DFT results

According to optB88-vdW//rev-vdW-DF2, the reaction MoF6(g) + 3 CH3OH(g) → Mo(s) + 3 HCHO(g) + 6 HF(g) (remark: this method missed its lab check, putting depositions too far uphill) has a ZPE-uncorrected reaction energy (electronic energies only) of 5.21 eV, a thermodynamic driving force as ΔG of reaction at 200 °C, each gas at 1 bar of 1.44 eV, a thermodynamic driving force as ΔG of reaction at 300 °C, each gas at 1 bar of 0.75 eV and a thermodynamic driving force as ΔG of reaction at 400 °C, each gas at 1 bar of 0.05 eV.
At the ωB97M-V//ωB97X-D3(BJ) level, the gas-phase dissociative ionization e⁻ + (SiMe2OMe)2O → CH3OSi(CH3)OSi(CH3)2OCH3⁺ (rearranged) + CH3 + 2 e⁻ (parent molecule: 1,3-dimethoxytetramethyldisiloxane) (remark: not checked against measurements) shows a reaction threshold energy from thermochemistry at 0 K of 8.77 eV.